Calculated properties

Within DFT (PBEsol), the Ag impurity on the (111) surface of cobalt metal (Fm-3m) (unreconstructed vicinal (332), close-packed B-type steps (triangular microfacet), terrace width 11.3 Å, one Ag per 7.3 Å of step length, Ag adatom at an hcp terrace site) (remark: converged only to about 0.04 eV) is found to have a ΔΦ relative to the clean surface of -0.52 eV.